With r2SCAN meta-GGA, we obtain for an O atom (bonded to 1 In, 1 Ga and 1 Zn at 1.83 to 2.06 Å) in melt-quenched amorphous InGaZnO₄ (quench rate 3 K/ps) (quenched, defect-free, sample ID 3) (remark: such values missed their lab check; a learned potential made the glass) a C_Q(¹⁷O) of 4.82 MHz and an electric field gradient asymmetry parameter of 0.40.